Calculated properties

MgO:Be (rock salt, 1 Be_Mg in 16 f.u.), (111) film clamped to the lattice of TiN, space group Cm, pseudocubic axes a ≤ b ≤ c
functional: PBEsol on r2SCAN+rVV10 geometries
remark: not checked against measurements
mean Born effective charge of O along a: -1.97 e
mean Born effective charge of O along b: -1.97 e
mean Born effective charge of O along c: -1.97 e

dissociation of adsorbed CH3CH2C into adsorbed CH3CHC and an adsorbed H atom on Al-terminated γ-TiAl(110)
functional: RPBE//rev-vdW-DF2
activation barrier from the adsorbed reactant: 1.06 eV

isolated slab with 6 metal-atom layers built from bulk P21/c HfO2 in the (001) orientation, NH3 uptake: 1 per 26 Å² per face
functional: r2SCAN on r2SCAN+rVV10 geometries
remark: not checked against measurements
surface energy (mean of both faces, relative to the crystal and free NH3 at 0 K): 0.88 J/m2
energy relative to the bulk monoclinic (P21/c) phase and free NH3 at 0 K: 240.6 meV per cation
energy change from the bare film (per NH3 taken up, negative if favorable): -1.464 eV

[SiF4(H2O)2] + F⁻ = [SiF5(H2O)]⁻ + H2O in water
functional: r2SCAN-D4/SMD//B3LYP-D4 with no outer waters
remark: the same calculation in ωB97M-V/SMD missed its lab check; the method's mean absolute error on like measurements is 8.8 log units
log10 of the binding constant at 25 °C: 22.5

the reaction Mo(PhEt)2* → Mo(cyclo[C(CHCH3)CHCHCHCHCH])(PhEt)* + H* on Mo(110) precovered with 4.6 O per nm², 1.75 nm² cell, PhEt: ethylbenzene
functional: harmonic transition-state theory on rev-vdW-DF2
remark: this method missed its lab check on clean surfaces' barriers; any barrier to entering the layer is left out; may be too fast, as any rise to the separated fragments isn't counted
log10 of the reaction probability per collision from the gas (300 °C, if the layer doesn't block it): 0.0

surface reaction CH(ads) + O(ads) → OH(ads) + C(ads) on Ru(0001)
functional: harmonic transition-state theory on r2SCAN+rVV10//rev-vdW-DF2
remark: the same calculation in rev-vdW-DF2 missed its lab check on barriers
log10 of the forward rate constant in s⁻¹ (200 °C, per site at unit coverages): -7.0
log10 of the forward rate constant in s⁻¹ (300 °C, per site at unit coverages): -3.4
log10 of the forward rate constant in s⁻¹ (400 °C, per site at unit coverages): -0.9
log10 of the backward rate constant in s⁻¹ (300 °C, per site at unit coverages): 3.0

Ir(111), with a quarter layer of O in fcc hollows (2×2), Cl atom (in Cl2Si; bonded to Si, and to Ir of the surface) of reacted SiHCl3 (split into Cl2Si (on Ir and O), H (on O) and Cl (on Ir)), coverage 0.98 per nm²
functional: r2SCAN+rVV10
remark: other products may be lower
bond length Cl-Si: 2.15 Å
bond length Cl-Ir (to the surface): 2.52 Å
height above the adsorbate-free surface's top heavy atom: 1.3 Å

amorphous InGaZnO4 of low density (5.53 g/cm³), O atom (neighbours Ga at 1.83 Å (which has 4 O), Zn at 1.93 Å (4 O), Zn at 1.94 Å (4 O); 2.43 Å from the defect) at interstitial H (charge -1; as H on metal; nearest metals Ga at 1.6 Å, In at 2.5 Å, In at 2.5 Å, Zn at 2.6 Å and Ga at 2.6 Å)
functional: r²SCAN
remark: such values missed their lab check; a learned potential made the glass; usually not the lowest form at this charge; the sign means little, as η is near 1
quadrupole coupling C_Q of ¹⁷O: -4.46 MHz
field-gradient asymmetry η: 0.90

O atom loss from gaseous RuO2H2 to form Ru(O)H2
functional: ωB97M-V//ωB97X-D3(BJ)
remark: not checked against measurements; unsure, as CCSD(T) disagrees
bond dissociation energy at 0 K: 5.08 eV

gaseous HO2⁺, triplet, cation of: hydroperoxyl radical
functional: ωB97X-D3(BJ)
O-H bond length: 1.017 Å
O-O distance: 1.217 Å
H-O-O angle: 114 degrees

polar orthorhombic (Pca21) Hf0.5Zr0.5O2 with V on 6.25% of the cation sites and N on 3.12% of the anion sites, unstressed, one Hf15Zr15V2O62N2 SQS, +P to −P along the lowest unconstrained path located, 32 f.u. switched
functional: r2SCAN+rVV10
volume per cation site (at the transition state): 33.59 Å³
calculated band gap (at the transition state): 2.69 eV

monoclinic zirconium(IV) oxide (P21/c, No. 14), interstitial N, lowest-energy configuration for each charge state
functional: r²SCAN
remark: not checked against measurements
transition level above valence band (+1/-1): 1.76 eV
pressure coefficient of the transition level's height above the valence band (+1/-1): 15 meV/GPa
pressure coefficient of the transition level's depth below the conduction band (+1/-1): -14 meV/GPa

TiF3 on Si-terminated C54 TiSi2(111) with 8.8 preadsorbed Si atoms per nm², lateral cell area: 1.36 nm²
functional: rev-vdW-DF2
shortest bond from adsorbate Ti to surface Si: 2.71 Å
longest Ti-F bond length within the adsorbate: 1.79 Å

bixbyite diindium trioxide (Ia-3, No. 206), interstitial Cl, in the energetically most favorable arrangement on its migration route
functional: GGA-PBEsol
remark: a rival form or path lies close; not checked against measurements
lowest principal value of the elastic dipole (positive if it expands the crystal) (charge +1, Fermi level at the valence band top): 14.3 eV
middle principal value of the elastic dipole (positive if it expands the crystal) (charge +1, Fermi level at the valence band top): 19.7 eV
highest principal value of the elastic dipole (positive if it expands the crystal) (charge +1, Fermi level at the valence band top): 27.1 eV

gas-phase dissociative ionization e⁻ + nBuSH → nBu + SH⁺ + 2 e⁻, parent molecule: 1-butanethiol
functional: ωB97M-V//ωB97X-D3(BJ)
remark: not checked against measurements
thermochemical threshold energy at 0 K: 13.54 eV

amorphous SiO2 with 4.1 OH per nm², reaction O-H* + MoOCl4 → O-MoOCl3* + HCl at a full inhibitor layer of ethanol (bound by EtOH + OH* → C2H5O* + H2O; 3.4 per nm²), less one molecule per cell,, 1.45 nm² cell, gas at 10 Pa
functional: transition-state theory on r2SCAN+rVV10
remark: not checked against measurements; an unconfirmed saddle; one patch of a glass that a learned potential made; the slab has a lower form; with estimated vibrations
Arrhenius activation energy of the reaction from the adsorbed state (400 °C): 0.84 eV
log10 of the prefactor of the reaction from the adsorbed state in s⁻¹ (400 °C): 13.2
log10 of the rate constant of the reaction from the adsorbed state in s⁻¹ (400 °C): 6.9
log10 of the reverse rate constant in s⁻¹ (400 °C): 10.9
log10 of the reaction probability per collision (400 °C): -3.7